Computed values

Q: What does optB88-vdW//rev-vdW-DF2 give for Si2H6 adsorbed on Si-terminated CoSi2(111) precovered with 3.4 acac per nm² (1.49 nm² cell, acac: acetylacetonate) (remark: the same calculation in rev-vdW-DF2 missed its lab check on clean surfaces; the layer has a lower arrangement that the search missed; the clean surface's cell may differ in width)?
A: The change in adsorbate binding energy from the clean surface (positive = weakened, negative = strengthened) is 0.04 eV.

Q: What does r²SCAN+rVV10//rev-vdW-DF2 give for Si2H6 on Si-terminated Mo3Si(110) with 8.9 preadsorbed Si atoms per nm² (A = 1.35 nm²) (remark: the same calculation in rev-vdW-DF2 missed its lab check on clean surfaces; an adsorbate has partly split; it binds differently on the clean surface)?
A: The change in adsorbate binding energy from the clean surface (positive = weakened, negative = strengthened) is 1.44 eV.

Q: What does r²SCAN+rVV10//rev-vdW-DF2 give for CH3CH2I on the Rh(111) surface at a hexafluoroacetylacetonate precoverage of 1.3 nm⁻² (1.57 nm² cell, hfac: hexafluoroacetylacetonate) (remark: the same calculation in rev-vdW-DF2 missed its lab check on clean surfaces; the slab's lower magnetic state isn't used; the clean surface's cell may differ in width)?
A: The change in adsorbate binding energy from the clean surface (positive = weakened, negative = strengthened) is -0.25 eV.

Task: estimate the r²SCAN+rVV10//rev-vdW-DF2 result for MoO2(acac)2 on B-precovered Mo(321) (16.2 B per nm²) (1.67 nm² cell, acac: acetylacetonate) (remark: the same calculation in rev-vdW-DF2 missed its lab check on clean surfaces; an adsorbed state may be short-lived; the clean surface was searched harder than the layer; it binds differently on the clean surface).
Answer: change in adsorbate binding energy from the clean surface (positive = weakened, negative = strengthened) 3.16 eV

Task: estimate the rev-vdW-DF2 result for SiH2Cl2 on Si-terminated TaSi2(10-12) with 9.2 Cl atoms per nm² preadsorbed (A = 1.53 nm²) (remark: this method missed its lab check on clean surfaces; the surface itself rearranges; the layer rearranges into a lower form than its reference; it may split as it lands; an adsorbed state may be short-lived; may include a further rebuilding of the surface; the layer is metastable; it binds differently on the clean surface).
Answer: change in adsorbate binding energy from the clean surface (positive = weakened, negative = strengthened) 0.57 eV

Q: What does rev-vdW-DF2 give for COOH adsorbate on Ru(10-15) predosed with 1.2 dmbd per square nanometre (1.69 nm² cell, dmbd: 2,3-dimethylbutadiene) (remark: this method missed its lab check on clean surfaces; the clean surface's cell may differ in width)?
A: The change in adsorbate binding energy from the clean surface (positive = weakened, negative = strengthened) is -0.06 eV.

Task: estimate the optB88-vdW//rev-vdW-DF2 result for Si3H8_ad on the CoSi(100) facet terminated by both Co and Si and already bearing CH2CHCH2 at a surface density of 3.4 nm⁻² (A = 1.17 nm²) (remark: the same calculation in rev-vdW-DF2 missed its lab check on clean surfaces; the layer rearranges into a higher form than its reference, and a lower one may exist; it may split as it lands; an adsorbate has partly split; an adsorbed state may be short-lived).
Answer: change in adsorbate binding energy from the clean surface (positive = weakened, negative = strengthened) 1.67 eV

Q: What does optB88-vdW//rev-vdW-DF2 give for atomic I adsorbed on Ni/Si-terminated NiSi(111) precovered with 1.9 Me-amd per nm² (1.54 nm² cell, Me-amd: N,N'-dimethylacetamidinate) (remark: the same calculation in rev-vdW-DF2 missed its lab check on clean surfaces; the layer rearranges into a higher form than its reference, and a lower one may exist; the search may have missed a lower arrangement of the layer; the clean surface's cell may differ in width)?
A: The change in adsorbate binding energy from the clean surface (positive = weakened, negative = strengthened) is -0.04 eV.

Task: estimate the RPBE//rev-vdW-DF2 result for Ti(C6H6)2* on Si-terminated C54-TiSi2(111) precovered by Cl* at 8.8 nm⁻² (A = 1.82 nm²) (remark: the same calculation in rev-vdW-DF2 missed its lab check on clean surfaces; the surface itself rearranges; an adsorbed state may be short-lived; the layer has a lower arrangement that the search missed; may include a further rebuilding of the surface; it binds differently on the clean surface).
Answer: change in adsorbate binding energy from the clean surface (positive = weakened, negative = strengthened) -0.37 eV

Q: What does optB88-vdW//rev-vdW-DF2 give for SiH2I/(CH3)3CN-covered tetragonal MoSi2(112) (Si-terminated, 2.4 (CH3)3CN/nm²) (A = 1.65 nm²) (remark: the same calculation in rev-vdW-DF2 missed its lab check on clean surfaces; the clean surface's cell may differ in width)?
A: The change in adsorbate binding energy from the clean surface (positive = weakened, negative = strengthened) is 0.29 eV.

Q: What does RPBE//rev-vdW-DF2 give for CHOH adsorbed on Ir(111) precovered with 1.9 (MeCp) per nm² (1.61 nm² cell) (remark: the same calculation in rev-vdW-DF2 missed its lab check on clean surfaces; the clean surface's cell may differ in width)?
A: The change in adsorbate binding energy from the clean surface (positive = weakened, negative = strengthened) is 0.30 eV.

Task: estimate the optB88-vdW//rev-vdW-DF2 result for Ni(CO)4 on nickel-terminated δ-Ni2Si(100) (axes b < a < c) with a pre-existing chlorine coverage of 3.8 atoms per nm² (A = 1.05 nm²) (remark: the same calculation in rev-vdW-DF2 missed its lab check on clean surfaces; the layer rearranges into a higher form than its reference, and a lower one may exist; it may split as it lands; an adsorbed state may be short-lived).
Answer: change in adsorbate binding energy from the clean surface (positive = weakened, negative = strengthened) 0.08 eV